compound & space group & system & theory & d$_{NN}$(B–N) at q = +6 [Å] & off-centre displacement of the B atom at charge +6 [Å] \\
\hline
monoclinic ordered In$_{0.125}$Al$_{0.875}$N & Cm, #8 & boron atom occupying a nitrogen lattice site (B$_{N}$), ordered alloy, Wyckoff position 2a, coordinated by 4 Al at an average distance of 1.94 Å & r2SCAN & 1.46 & 2.28 \\